{"formula": "surface reaction (CH3)2NNH2* + O* ⟶ CH3N(CH2)NH2* + OH* on the Ru(0001) slab", "xc": "RPBE//rev-vdW-DF2", "transition-state energy relative to the separately adsorbed reactants [eV]": 1.53}
{"formula": "amorphous InGaZnO4", "case": "Ga atom (bonded to 4 O; 3.99 Å from the defect) at interstitial H (charge -1; as H on metal; nearest metals Ga at 1.8 Å, In at 2.0 Å, Zn at 2.3 Å, Ga at 2.9 Å and In at 3.2 Å)", "xc": "r2SCAN meta-GGA", "remark": "not checked against measurements; a learned potential made the glass; usually not the lowest form at this charge; includes a lasting rearrangement of the glass; without the cell's charged background, about 0.2 eV higher per unit of positive charge; with the core hole its sign may differ", "initial-state Ga 1s core-level binding energy shift relative to the Ga average in the defect-free film [eV]": -0.29, "initial-state contribution to the Ga 1s binding energy shift, referenced to the same atom with no defect present [eV]": -0.11}